1. Mg2Zn2Mo5N9 (space group P-6m2, hexagonal): r²SCAN energy of formation -0.70 eV/atom